formula	system	method	remark	isotropic ¹⁴N hyperfine coupling a [MHz]	axial ¹⁴N hyperfine coupling b (A∥ = a + 2b) [MHz]
AlN	pair made of an Al vacancy defect and Ga replacing Al, charge -2, spin 1/2, about Cs symmetry, nucleus: N with 3 Al at 1.79 to 1.80 Å, 3.49 Å from the atom with the most spin	HSE06	rough, as it's sensitive to the k-mesh	1.13	1.18